{"compound": "Hf2Nb2Ru", "space_group": "I4/mmm, No. 139", "method": "r2SCAN meta-GGA", "Re ε_r at 633 nm wavelength": 1.0, "absorptive part ε_2 of the complex permittivity for 633 nm light": 24}
{"compound": "SrLa3In2", "space_group": "Pmm2, No. 25", "method": "r2SCAN meta-GGA", "magnetic moment [Bohr magnetons per atom]": 0.17}